First-principles data

Within DFT (PBEsol), the (110) surface of Fe2CoNi in Pmmm (4.0 Å film) is found to have a nearest-neighbor distance averaged over all atoms of 2.330 Å, a distance between the top and bottom atomic planes of the slab of 2.192 Å and a min. internuclear distance of 2.315 Å. Within DFT (PBEsol), a (110)-oriented surface of monoclinic Ni4PdFe in No. 12 (slab thickness = 6.4 Å) is found to have a nearest-neighbor distance averaged over all atoms of 2.386 Å, a distance between the top and bottom atomic planes of the slab of 5.070 Å and a min. internuclear distance of 2.368 Å. Within DFT (r2SCAN), a (100)-oriented surface of tetragonal Nb3Ge2 in No. 127 (slab thickness = 13.6 Å) is found to have a nearest-neighbor distance averaged over all atoms of 2.615 Å, a distance between the top and bottom atomic planes of the slab of 12.35 Å and a min. internuclear distance of 2.567 Å. Within DFT (r2SCAN), a (10-11)-oriented surface of rhombohedral Ga8Ni6Mg in No. 148 (slab thickness = 11.2 Å) is found to have a nearest-neighbor distance averaged over all atoms of 2.378 Å, a distance between the top and bottom atomic planes of the slab of 10.11 Å and a min. internuclear distance of 2.313 Å. A (111)-oriented surface of cubic Ni6Pd2N in No. 225 (slab thickness = 8.4 Å) was studied in DFT (r2SCAN), where its nearest-neighbor distance averaged over all atoms equals 2.021 Å, its distance between the top and bottom atomic planes of the slab equals 6.545 Å and its min. internuclear distance equals 1.839 Å. Within r²SCAN+D3(BJ), a freestanding sheet of orthorhombic MoTaS3Se in No. 26 (thickness 1 layer) is found to have a nearest-neighbor distance averaged over all atoms of 2.443 Å, a vertical height h between the lowest and highest atoms of 3.246 Å, an a-axis lattice constant of 3.295 Å and a b lattice parameter of 5.712 Å. A (110) slab of PtSc (thickness ≈ 14 Å, Ir substituted for the outermost Pt) was studied in DFT (PBEsol), where its nearest-neighbor distance averaged over all atoms equals 2.731 Å, its vertical height h between the lowest and highest atoms equals 11.54 Å and its substituent–host NN distance in the slab equals 2.601 Å. Within hybrid DFT (HSE06), a (11-20)-oriented surface of trigonal TiCsO6I in No. 149 (slab thickness = 5.2 Å) is found to have a nearest-neighbor distance averaged over all atoms of 1.900 Å, a distance between the top and bottom atomic planes of the slab of 4.516 Å and a min. internuclear distance of 1.628 Å. The (001) surface of ε1-Cu3Ge in Pmmn (13.5 Å film) was studied in DFT (r2SCAN), where its nearest-neighbor distance averaged over all atoms equals 2.542 Å, its distance between the top and bottom atomic planes of the slab equals 11.90 Å and its min. internuclear distance equals 2.520 Å. A (11-20)-oriented surface of hexagonal PtY2As2 in No. 186 (slab thickness = 8.5 Å) was studied in DFT (PBEsol), where its nearest-neighbor distance averaged over all atoms equals 2.678 Å, its distance between the top and bottom atomic planes of the slab equals 6.846 Å and its min. internuclear distance equals 2.433 Å. Within DFT (PBEsol), a (100)-oriented surface of tetragonal Ir2NdGe2 in No. 129 (slab thickness = 4.2 Å) is found to have a nearest-neighbor distance averaged over all atoms of 2.528 Å, a distance between the top and bottom atomic planes of the slab of 2.728 Å and a min. internuclear distance of 2.429 Å. Within DFT (r2SCAN), the (101) surface of NaPoSe2 in I41/amd (5.3 Å film) is found to have a nearest-neighbor distance averaged over all atoms of 2.772 Å, a distance between the top and bottom atomic planes of the slab of 3.893 Å and a min. internuclear distance of 2.646 Å. Within DFT (r2SCAN), a (110)-oriented surface of tetragonal Au8Ge in No. 139 (slab thickness = 12.3 Å) is found to have a nearest-neighbor distance averaged over all atoms of 2.763 Å, a distance between the top and bottom atomic planes of the slab of 10.44 Å and a min. internuclear distance of 2.646 Å. Within DFT (r2SCAN), the (100) surface of Pd6ZnSi in I4/mmm (4.0 Å film) is found to have a nearest-neighbor distance averaged over all atoms of 2.511 Å, a distance between the top and bottom atomic planes of the slab of 2.955 Å and a min. internuclear distance of 2.376 Å. Within DFT (r2SCAN), a (010)-oriented surface of monoclinic VNb2Se4 in No. 12 (slab thickness = 3.4 Å) (remark: not the ground state) is found to have a nearest-neighbor distance averaged over all atoms of 2.515 Å, a distance between the top and bottom atomic planes of the slab of 2.566 Å and a min. internuclear distance of 2.510 Å. A (100) slab of In5Nb2 (thickness ≈ 10 Å, Al substituted for the outermost In) was studied in DFT (PBEsol), where its nearest-neighbor distance averaged over all atoms equals 2.834 Å, its vertical height h between the lowest and highest atoms equals 8.689 Å and its substituent–host NN distance in the slab equals 2.704 Å.